Calculated properties

zinc blende AlAs, O–H defect pair (O_As–H_i), net charge +2 e by DFT (r2SCAN) (remark: such values missed their lab check, which had only other elements; one k-point can split like atoms by about 0.3 eV) -> initial-state Al 2p BE shift vs. the perfect crystal (avg. of 2 atoms, 2.1 Å from defect center) 1.18 eV, Al 2p binding energy shift relative to defect-free bulk in the initial-state approximation (single atom 3.2 Å from the defect centre) 1.22 eV, Al 2p binding energy shift relative to defect-free bulk in the initial-state approximation (single atom 3.8 Å from the defect centre) 0.41 eV, initial-state ΔE_B(Al 2p) w.r.t. perfect crystal (avg. of 2 atoms at r = 4.0 Å from defect center, lower-valued of 2 site types at this r) 0.57 eV, initial-state ΔE_B(Al 2p) w.r.t. perfect crystal (one atom at r = 4.0 Å from defect center, higher-valued of 2 site types at this r) 1.20 eV